Q: What does DFT-r2SCAN give for YAgS2(100) surface (space group #10) (19.4 Å film)?
A: The computed Eg (direct) is 2.397 eV.

Task: estimate the DFT-PBEsol result for LaAuIn (space group Pnma) (remark: without LO-TO splitting).
Answer: highest-frequency Γ mode without LO–TO splitting 164 cm^-1